Compound  Space group  System  Theory  Result
B2 NiAl  Pm-3m  -1% uniaxial strain along [111]  EAM (force field)  strain-induced change in total energy 1.072 meV per atom; uniaxial stress (tension positive) -3.070 GPa
cobalt dibromide  -  2D sheet, +1.6% uniaxial strain along the shortest lattice vector  optB88-vdW  vacuum work function 5.94 eV